With r2SCAN+rVV10, we obtain for a free-standing wurtzite (P6_3mc) ZnO(0001) slab with 6 cation layers (2×2 slab, positive and negative faces covered with NH2⁻ and H⁺, respectively, at 4 per 36 Å² each) (remark: not checked against measurements) a mean Bader charge of peroxide O bound to no cations (at the polarization's positive face) of 0.01 e, a mean bond length of peroxide O bound to 1 cation (at the polarization's positive face) of 2.17 Å, a mean Bader charge of peroxide O bound to 1 cation (at the polarization's positive face) of 0.04 e, a mean bond length of OH bound to 1 cation (at the polarization's positive face) of 1.99 Å and a mean Bader charge of OH bound to 1 cation (at the polarization's positive face) of -0.72 e.